crystal; symmetry; system; theory; surface energy [J/m2]
BaSi6N8; #44; (010)-oriented surface, terminated by 2 N, with N beneath; r2SCAN; 2.4
Cs3AlGe2O7; #15; (061)-oriented surface, terminated by half a plane of O, with AlO (out of CsAlGe2O2), Cs, CsGe2O (out of CsAlGe2O2), half a plane of O and CsO beneath; r2SCAN; 0.4
Ca2Co6P5; I4/mmm; (103) surface, ending in half a plane of Co over half a plane of P, P, half a plane of Co and P; r2SCAN; 1.5
Y(NO3)3; #14; (101)-oriented surface, terminated by half a plane of O, with half a plane of N2O4, YO, half a plane of O and NO beneath; r²SCAN+rVV10; 0.3